Calculated properties

Within DFT (r2SCAN), Y4Mg5Ni2 (P2/m) is found to have an imaginary part of the dielectric constant due to interband transitions at 0.5 eV of 90, an imaginary part of the dielectric constant due to interband transitions at 0.75 eV of 59, an imaginary part of the dielectric constant due to interband transitions at 1 eV of 35, an imaginary part of the dielectric constant due to interband transitions at 1.25 eV of 22, an imaginary part of the dielectric constant due to interband transitions at 1.5 eV of 17 and an imaginary part of the dielectric constant due to interband transitions at 2 eV of 12.